Crystal & System & Theory & Remark & 200 eV total electron ionisation (EI) cross-section [Å²] & 500 eV total electron ionisation (EI) cross-section [Å²] & 1000 eV total electron ionisation (EI) cross-section [Å²] \\
\hline
gaseous c-C4F8O & name: octafluorotetrahydrofuran & binary-encounter-Bethe (BEB) theory on G0W0 levels//ωB97X-D3(BJ) & not checked against measurements & 14.7 & 9.85 & 6.31 \\
gaseous CO2 & name: carbon dioxide & binary-encounter-Bethe (BEB) theory on G0W0 levels//ωB97X-D3(BJ) & not checked against measurements & 3.65 & 2.33 & 1.47 \\